| compound | symmetry | case | theory | remark | result |
|---|---|---|---|---|---|
| Y5PdAl4 | P4/mmm | (100) surface, ending in 5 Y over PdAl4 and, on the other side, ending in PdAl4 over 5 Y | r2SCAN | - | mean surface energy 1.47 J/m²; mean tensile surface stress averaged over directions 0.9 N/m |
| orthorhombic Mo₂O₁₁P₂ | Pnma, #62 | chlorine-on-oxygen substitution, Wyckoff 4c, x = 0.05, y = 0.25, z = 0.08, in the chemical potential limit that most favors the defect | r2SCAN with HSE06 band edges | - | formation energy with Fermi level at valence band top (charge +1) -1.50 eV; formation energy with Fermi level at valence band top (charge 0) 1.19 eV |
| Sc3SiS2 | Immm | (011) surface, ending in S over Sc and S | r2SCAN | - | work function 4.41 eV |
| La2CuO4 | Cmce | (010) surface, ending in O over La, from the bulk band edges | r2SCAN | - | ionization potential 4.01 eV |
| beta-B2O3 | Cmc21 | F on O's site, site 4a at 0 0.25 0.93 | r2SCAN with HSE06 band edges | further charges may be stable | transition level above valence band (+1/-1) 5.89 eV; transition level below conduction band (+1/-1) 4.74 eV |
| trigonal Zr₂ScN₃ | P3̄m1, #164 | (0001) facet, outermost layer N, subsurface Zr, N and Zr | r2SCAN | - | work function 6.10 eV |
| hexagonal AlInO₃ | P6₃/mmc, #194 | magnesium-on-aluminum substitution | r2SCAN with HSE06 band edges | further charges may be stable | unpaired electrons (charge 0) 1; unpaired electrons (charge -1) 0.00 |
| tetragonal UNa₂F₈ | I4/mmm, #139 | - | r2SCAN with HSE06 band edges | only lower bounds | p type limit above valence band 2.01 eV |
| cubic RhRuMnTa | F4̄3m, #216 | (111) facet, outermost layer Mn, subsurface Ru and, on the other side, outermost layer Rh, subsurface Ta | r2SCAN | - | mean surface energy 2.75 J/m²; mean tensile surface stress averaged over directions 2.8 N/m |
| monoclinic Ba₂Si₃O₈ (dibarium trisilicate) | P2₁, #4 | fluorine-on-oxygen substitution, 2a site at x = 0.15, y = 0.36, z = 0.35, growth conditions giving the lowest defect formation energy | r2SCAN with HSE06 band edges | - | formation energy with Fermi level at valence band top (charge +1) -1.52 eV; formation energy with Fermi level at valence band top (charge 0) 3.12 eV; formation energy with Fermi level at valence band top (charge -1) 6.17 eV |
| monoclinic Pt₄Y₃Ge₆ | P2₁/m, #11 | neutral germanium monovacancy, in the germanium-rich limit, 2e position at fractional coordinates 0.38, 0.25, 0.5 | r2SCAN | - | defect formation energy 0.58 eV |
| Gd2WO6 | P212121 | - | r2SCAN | - | net moment 0.00 μB per atom |
| triclinic Hg₂P₂O₇·2H₂O | P1̄, #2 | hydrogen self-interstitial | HSE06 | - | transition level above valence band (+1/-1) 3.21 eV; transition level below conduction band (+1/-1) 0.56 eV |
| BaSrZnGa | R3m | - | r2SCAN+rVV10 | - | site moments (Ba) 0.09 μB; site moments (Sr) 0.04 μB; site moments (Ga) 0.04 μB |
| CaFe2O4-type strontium scandate | - | (101) facet, outermost layer O, subsurface ScO, half a plane of O and SrO, from the bulk band edges | r2SCAN | - | ionization potential 6.62 eV |
| NiPt₀.₇₅Fe₀.₂₅ | P4/mmm, #123 | chemically disordered alloy | r2SCAN | - | mean nearest neighbour distances (Ni–Pt) 2.61 Å; mean nearest neighbour distances (Ni–Fe) 2.57 Å; mean nearest neighbour distances (Pt–Pt) 2.70 Å; mean nearest neighbour distances (Pt–Fe) 2.60 Å; mean nearest neighbour distances (Fe–Fe) 2.68 Å |